Calculated properties

Q: What does DD-PBE0 on HSE06 geometries give for beryllium replacing silicon in 3C-silicon carbide (#216) (3C polytype, charge -1, spin 1/2, about C3v symmetry, nucleus: C with 4 Si at 1.88 to 1.90 Å, 2.95 Å from the atom with the most spin, mean of 3 alike)?
A: The isotropic ¹³C hyperfine coupling constant is 13.1 MHz, the ¹³C anisotropic hyperfine parameter b (A∥ = a + 2b) is 4.98 MHz and the atomic spin population (Voronoi partitioning) is 0.045 electrons.

Task: estimate the HSE06 hybrid DFT result for technetium replacing indium in bixbyite indium(III) oxide (charge +1, spin 3/2, on the In site with 6 O at a mean 2.18 Å, about S6 symmetry, nucleus: Tc with 6 O at 2.04 Å, part of the defect and with the most spin) (remark: transition-metal guests' couplings missed their lab check; the orbital term is left out, and may be large).
Answer: A_iso(⁹⁹Tc) -312 MHz and ⁹⁹Tc dipolar hyperfine constant b (A∥ = a + 2b) 7.94 MHz

Task: estimate the rev-vdW-DF2 result for Rh(100) with adsorbed cyclo-CH2CH2CH2CH2CH2CH2.
Answer: zero-point energy change on adsorption (ΔZPE) -0.09 eV, sum of net atomic Bader charges over the adsorbate 0.05 e, work function shift on adsorption at 1 adsorbate per 1.16 nm² -0.70 eV and wavenumber of the stiffest harmonic adsorbate mode 2973 1/cm

Task: estimate the RPBE on r²SCAN+rVV10 geometries result for an MFM capacitor of tetragonal (P4mm) PbZr0.5Ti0.5O3 (001) with its TiC(001) top and bottom electrodes shorted (17 cation planes thick, ending in PbO, ordered alloy, rock-salt TiC strained to fit the film, abrupt single-domain model) (remark: not checked against measurements; the electrode is strained by up to 7.7%; a band edge is near the Fermi level in r2SCAN+rVV10, so carriers may spill into the film).
Answer: out-of-plane electric field E_film (negative if opposed to the polarization P) -4.1 MV/cm

Task: estimate the optB88-vdW//rev-vdW-DF2 result for the elementary step AlH(CH3)2* ⟶ AlH(CH3)* + CH3* on Al3Ta(110) (Al termination) precovered with 3.6 N(CH3)2/nm² (A = 1.4 nm²) (remark: this method puts whole depositions too far uphill; an adsorbed state may be short-lived).
Answer: reaction energy at infinite separation of the adsorbed species -0.63 eV

Task: estimate the r2SCAN meta-GGA result for an O atom (bonded to 2 In, 1 Ga and 1 Zn; 3.61 Å from the defect) at interstitial H (charge -1; as a hydroxyl; nearest metals Zn at 2.4 Å, Ga at 2.6 Å, In at 2.7 Å, In at 2.8 Å and Ga at 3.0 Å) in amorphous mixed oxide of indium, gallium and zinc in the atomic proportions 2:3:1 (remark: such values missed their lab check; a learned potential made the glass; it may ionize in a larger cell; metals trap two of the electrons, and in HSE06 such forms are almost never as stable as charge +1).
Answer: ¹⁷O quadrupole coupling constant (C_Q) 2.24 MHz and EFG asymmetry parameter η 0.81

Q: What does harmonic transition-state theory on RPBE//rev-vdW-DF2 give for CH3CH(CH3)OH* → CH3CH(CH3)O* + H* on Ir(111) precovered with 2.9 CH2CHCH2/nm² (A = 1.03 nm²) (remark: the layer rearranges into a higher form than its reference, and a lower one may exist; may be too fast, as any rise to the separated fragments isn't counted; the reactant is unbound in this method, so this means little)?
A: The log₁₀ of the forward rate constant kf (s⁻¹) at 200 °C is 7.5, the log₁₀ of the forward rate constant kf (s⁻¹) at 300 °C is 8.4 and the log₁₀ of the forward rate constant kf (s⁻¹) at 400 °C is 9.0.

Q: What does DFT (PBEsol) give for randomly placed Cu atoms on Ta sites in TaC (Fm-3m) (2.9 per 100 lattice sites, or 6% of the Ta sites)?
A: The g(EF), electronic density of states per atom at the Fermi level is 0.29 states/(eV atom).

Task: estimate the r²SCAN+rVV10 result for the etch step *OH + *OH → *O + H2O(g) (H2O forming from OH and a neighbouring OH; once the site has reacted with 2 HCl) on bare rutile SnO2(110) (1.29 nm² cell) (remark: not checked against measurements; other bonds change too; sensitive to the slab's thickness; the initial surface may have a lower form).
Answer: reaction energy (to the separated products, at the best site found) 2.49 eV

Task: estimate the r²SCAN with HSE06 band edges result for interstitial molybdenum in rutile titanium dioxide (growth conditions chosen to minimise the dopant's formation energy, Mo chemical potential 0 eV referenced to the element) (remark: a lower state may be missing; not checked against measurements).
Answer: formation energy in the +3 charge state with the Fermi level at the valence band maximum -6.25 eV, formation energy in the +2 charge state with the Fermi level at the valence band maximum -3.80 eV, formation energy in the +1 charge state with the Fermi level at the valence band maximum -1.11 eV and formation energy in the 0 charge state with the Fermi level at the valence band maximum 1.82 eV

Task: estimate the RPBE//rev-vdW-DF2 result for the surface reaction CH3NCH* + O* ⟶ CH3NC* + OH* on the Ni(111) slab.
Answer: reaction barrier referenced to the separately adsorbed reactants 1.29 eV

Q: What does PBEsol ΔSCF on r²SCAN+rVV10 geometries give for a Si atom (in SiH3; bonded to 3 H, and to 2 Ti of the surface) of the adsorbed product of the step Si2H6 → SiH3* + SiH3* on clean (100)-oriented TiN surface (coverage 0.86 × 10¹⁴ cm⁻²) (remark: its lab check passed, but had no case like this; the product may have lower forms)?
A: The Si 2p3/2 BE (vs. EF, one-point calibration to experiment) is 99.94 eV.

Task: estimate the LC-ωPBE-D3(BJ)/SMD//B3LYP-D4 result for the aqueous cleavage of the Y-O bond of Y(OH)2(H2O)-OY(OH)2(H2O) (a cluster model of Y2O3) by HF with H3O⁺ (3 further explicit waters, etchant at 1 mol/L, its parts already together, a path on which the metal first binds the new group) (remark: this method missed its lab check; the change with temperature is unreliable; the metal has fewer neighbors than in many solids, so may react far more easily than its film; the metal may hold too few waters; ωB97M-V's barriers on metals are below measured ones; forms with a further bridge, which can be much lower, were left out).
Answer: decadic logarithm of the Eyring–Polanyi rate per bond in s⁻¹ at 80 °C with the pre-formed etchant complex at 1 mol dm⁻³ 6.6

Q: What does r2SCAN meta-GGA give for vacancy-mediated migration of magnesium in AlIr (#221) (substitutional on the Ir site, paired with V_Ir) (remark: not checked against measurements; the ideal crystal is unstable in this method; an upper bound; activation energies built on it missed their lab check)?
A: The migration energy for three-dimensional diffusion is 5.12 eV and the highest saddle-point energy for solute jumps, relative to the most stable solute–vacancy pair is 1.58 eV.

Task: estimate the HSE06 hybrid DFT result for Sn on Ga's site next to interstitial H in wurtzite GaN (P63mc) (net spin 1 μB at charge +1 and 0 μB at charge 0, in a metastable form at charge +1) (remark: one charge is never the lowest (negative U); such barriers missed their lab check, and real ones can be far lower).
Answer: Eb (Marcus), electron capture, q = +1 0.33 eV, classical hole trapping barrier from configuration-coordinate potential energy curves, defect charge 0 before capture 0.07 eV and Marcus barrier height for hole trapping at the defect with charge 0 0.01 eV

Q: What does DD-r²SCAN give for Ge on C's site next to interstitial H in C (Fd-3m) (net spin 1 μB at charge 0 and 0 μB at charge -1, in a metastable form at charge 0) (remark: the pair isn't bound at some charges; such values missed their lab check)?
A: The Eem for electron capture at q = 0 (vertical, if radiative) is 1.35 eV, the vertical photoionisation energy for electron release from charge state -1 is 1.66 eV, the vertical emission energy for radiative hole capture at charge state -1 is 3.93 eV and the vertical photoionisation energy for hole release from charge state 0 is 4.24 eV.

Task: estimate the binary-encounter-Bethe (BEB) theory on G0W0 levels//ωB97X-D3(BJ) result for gaseous HCOF (name: formyl fluoride) (remark: this method missed its lab check).
Answer: maximum of the total ionization cross section σ_ion(E) for electron collisions 4.52 Å²

Q: What does r²SCAN+rVV10 give for the removal of one surface atom as SiF2(g) on Si(111), with one H on each top Si atom, after adsorbing 5.2 HF per nm² (1.15 nm² cell) (remark: not checked against measurements; a rebuilt layer, which a real surface needn't reach; an upper bound)?
A: The energy of removal at the most favourable site found, using surface ligands where any are needed is 2.14 eV.

Task: estimate the r²SCAN+rVV10 result for a surface Mo atom (bonded to 10 Mo, and to Co of the adsorbate; level with the adsorbate-free surface's top heavy atom; one of 4 alike) beside the adsorbed product of the step CoCp2 → Co(C5H5)* + C5H5* on clean (110) surface of molybdenum (coverage 0.89 × 10¹⁴ cm⁻²) (remark: the product may have lower forms).
Answer: smallest bonded Mo–Mo distance 2.65 angstrom, longest Mo–Mo bond length 3.18 angstrom and Mo–Co(ads) bond length 2.82 angstrom

Task: estimate the r2SCAN meta-GGA result for Ca on Hf's site next to Ta on Hf's site in monoclinic HfO2 (P21/c) (charge -1) (remark: such values missed their lab check).
Answer: initial-state O 1s BE shift vs. pristine bulk (one atom at 3.2 Å from the defect center, lower-valued of 2 distinct environments there) -0.59 eV, initial-state O 1s core-level binding energy shift relative to the pristine crystal for an atom 3.2 Å from the defect center (higher value of 2 inequivalent site types at that distance) -0.21 eV, O 1s initial-state CLS (binding-energy scale, perfect-crystal reference) of one atom at a distance of 3.4 Å from the defect centre 0.00 eV, O 1s initial-state CLS (binding-energy scale, perfect-crystal reference) of one atom at a distance of 3.5 Å from the defect centre -0.65 eV, O 1s initial-state CLS (binding-energy scale, perfect-crystal reference) of one atom at a distance of 3.8 Å from the defect centre 0.07 eV and O 1s initial-state CLS (binding-energy scale, perfect-crystal reference) of one atom at a distance of 3.9 Å from the defect centre -0.64 eV

Task: estimate the r2SCAN meta-GGA result for Ir_i in amorphous Si4O5N2 (q = +1, ensemble mean over amorphous models, lowest-energy site in each) (remark: a learned potential made the glass).
Answer: QB(Ir) 0.16 e and total spin moment M_tot 2 Bohr magnetons

Q: What does PW6B95-D3(BJ)//ωB97X-D3(BJ) give for the product complex of the gas-phase silylation Ni(tmeda)Cl2 + SiH4 → Ni(tmeda)(SiH3)Cl + HCl (triplet; tmeda: tetramethylethylenediamine) (remark: not checked against measurements)?
A: The 298 K enthalpy referenced to the isolated reactants is 104.8 kJ/mol.

Task: estimate the LC-ωPBE-D3(BJ)/SMD//B3LYP-D4 result for the Si-O bond-breaking step in wet etching of Zr silicate by aqueous OH⁻ (cluster model SiF3-OZr(OH)3) (with 3 extra explicit water molecules and 1 M etchant, via an associative route other than the lowest route identified) (remark: this method missed its lab check; the metal has fewer neighbors than in many solids, so may react far more easily than its film; the metal may hold too few waters; forms with a further bridge, which can be much lower, were left out).
Answer: largest free energy barrier at 25 °C measured from the reactants or any preceding minimum 67.0 kJ/mol

Q: What does HSE06 hybrid DFT give for yttrium replacing zirconium neighboring carbon replacing oxygen in monoclinic zirconium dioxide (#14) (charge 0, spin 1/2, on the O site with 3 Zr at a mean 2.09 Å, about C1 symmetry, nucleus: Zr with 7 O at 2.07 to 2.26 Å, 3.12 Å from the atom with the most spin) (remark: the isotropic part lacks core polarization)?
A: The b(⁹¹Zr) (axial hf coupling, A∥ = a + 2b) is -1.00 MHz.